First-principles data

Hf5In6Zr (Cmmm) was studied in r2SCAN, where its ratio of absorption cross-section to particle volume for a small sphere suspended in water at wavelengths of 400 to 700 nm equals 14 μm²/μm³ and its ratio of absorption cross-section to particle volume for a small sphere suspended in water at wavelengths of 700 to 1350 nm equals 6.9 μm²/μm³. Within r2SCAN, Mg2SbN (R-3m) is found to have a ratio of absorption cross-section to particle volume for a small sphere suspended in water at wavelengths of 400 to 700 nm of 22 μm²/μm³ and a ratio of absorption cross-section to particle volume for a small sphere suspended in water at wavelengths of 700 to 1350 nm of 3.7 μm²/μm³. IrRh2W (Ama2) was studied in r2SCAN, where its ratio of absorption cross-section to particle volume for a small sphere suspended in water at wavelengths of 400 to 700 nm equals 5.5 μm²/μm³ and its ratio of absorption cross-section to particle volume for a small sphere suspended in water at wavelengths of 700 to 1350 nm equals 3.0 μm²/μm³. Within r2SCAN, BaCoAl4Si2 (P4/mmm) is found to have a ratio of absorption cross-section to particle volume for a small sphere suspended in water at wavelengths of 400 to 700 nm of 12 μm²/μm³ and a ratio of absorption cross-section to particle volume for a small sphere suspended in water at wavelengths of 700 to 1350 nm of 5.4 μm²/μm³. Al4AuBa2In3 (P-4m2) was studied in r2SCAN, where its ratio of absorption cross-section to particle volume for a small sphere suspended in water at wavelengths of 400 to 700 nm equals 13 μm²/μm³ and its ratio of absorption cross-section to particle volume for a small sphere suspended in water at wavelengths of 700 to 1350 nm equals 6.0 μm²/μm³. HoIrSi (Pnma) was studied in r2SCAN, where its ratio of absorption cross-section to particle volume for a small sphere suspended in water at wavelengths of 400 to 700 nm equals 12 μm²/μm³ and its ratio of absorption cross-section to particle volume for a small sphere suspended in water at wavelengths of 700 to 1350 nm equals 5.5 μm²/μm³. Within r2SCAN, Al7Au3Lu (R-3c) is found to have a ratio of absorption cross-section to particle volume for a small sphere suspended in water at wavelengths of 400 to 700 nm of 9.4 μm²/μm³ and a ratio of absorption cross-section to particle volume for a small sphere suspended in water at wavelengths of 700 to 1350 nm of 3.3 μm²/μm³. Hf6Ni2N (C2/m) was studied in r2SCAN, where its ratio of absorption cross-section to particle volume for a small sphere suspended in water at wavelengths of 400 to 700 nm equals 17 μm²/μm³ and its ratio of absorption cross-section to particle volume for a small sphere suspended in water at wavelengths of 700 to 1350 nm equals 5.0 μm²/μm³.